Computed values

r²SCAN gives Mg5Pt2Ag [Pbam, orthorhombic] a nearest neighbours (Mg–Ag) of 2.74 Å and a nearest neighbours (Mg–Pt) of 2.79 Å.

r²SCAN predicts that ZrPt5Si [P4/mmm, tetragonal] has a nearest neighbours (Pt–Si) of 2.47 Å and a nearest neighbours (Zr–Pt) of 2.83 Å.

r²SCAN gives ScRh2PdB [P4/mmm, tetragonal] a nearest neighbours (Pd–B) of 2.06 Å, a nearest neighbours (Rh–B) of 2.06 Å and a nearest neighbours (Sc–Pd) of 2.91 Å.

r2SCAN+rVV10 predicts that NaPuCl4 [P4/mmm, tetragonal] has a nearest neighbours (Pu–Cl) of 2.86 Å and a nearest neighbours (Na–Cl) of 2.93 Å.

r²SCAN predicts that CrPtB [Cmcm, orthorhombic] has a nearest neighbours (B–B) of 1.74 Å, a nearest neighbours (Pt–B) of 2.15 Å and a nearest neighbours (Cr–B) of 2.28 Å.

r2SCAN+U gives CuAl2O4 [I4_1/amd, tetragonal] a nearest neighbours (Al–O) of 1.90 Å and a nearest neighbours (Cu–O) of 1.95 Å.

r²SCAN gives ScPdSn2 [I4/mmm] a nearest neighbours (Pd–Sn) of 2.74 Å, a nearest neighbours (Sc–Pd) of 2.99 Å and a nearest neighbours (Sc–Sn) of 3.10 Å.

r²SCAN gives alpha-SrSi2 a nearest neighbours (Si–Si) of 2.39 Å and a nearest neighbours (Sr–Si) of 3.26 Å.

r²SCAN gives BaPdGe2 [Cmcm] a nearest neighbours (Pd–Ge) of 2.52 Å and a nearest neighbours (Ba–Ge) of 3.39 Å.

r2SCAN+U gives Cu3Al2(SeO3)6 [P2_1/c, monoclinic] a nearest neighbours (Se–O) of 1.69 Å, a nearest neighbours (Al–O) of 1.85 Å and a nearest neighbours (Cu–O) of 1.94 Å.

r²SCAN predicts that Y2Ti2SiO9 [C2/m] has a nearest neighbours (Si–O) of 1.58 Å, a nearest neighbours (Ti–O) of 1.87 Å and a nearest neighbours (Y–O) of 2.09 Å.

r2SCAN+U predicts that Fe3Cr2P6TeO24 [R3, rhombohedral] has a nearest neighbours (P–O) of 1.49 Å, a nearest neighbours (Fe–O) of 1.91 Å, a nearest neighbours (Cr–O) of 1.97 Å and a nearest neighbours (Te–O) of 2.12 Å.

r2SCAN+rVV10 predicts that TeSe [Fddd, orthorhombic] has a nearest neighbours (Te–Se) of 2.53 Å.

r²SCAN gives ScMg3 [P4/mmm, tetragonal] a nearest neighbours (Mg–Mg) of 3.13 Å and a nearest neighbours (Sc–Mg) of 3.20 Å.

r²SCAN gives Ho6Co2Al [Immm] a nearest neighbours (Co–Co) of 2.22 Å, a nearest neighbours (Ho–Co) of 2.65 Å and a nearest neighbours (Ho–Al) of 3.00 Å.

r2SCAN+rVV10 predicts that C7H14INaO6 [C222_1, orthorhombic] has a nearest neighbours (H–O) of 0.97 Å, a nearest neighbours (H–C) of 1.09 Å, a nearest neighbours (C–O) of 1.41 Å, a nearest neighbours (Na–O) of 2.30 Å and a nearest neighbours (H–I) of 2.44 Å.